r2SCAN meta-GGA predicts that Nb1 O8 Ta2 in P-1 has a volume of 12.2 Å3/atom. r2SCAN meta-GGA gives Fe3 Ga2 Si1 Zr3 in P-62m a volume of 16.0 Å3/atom.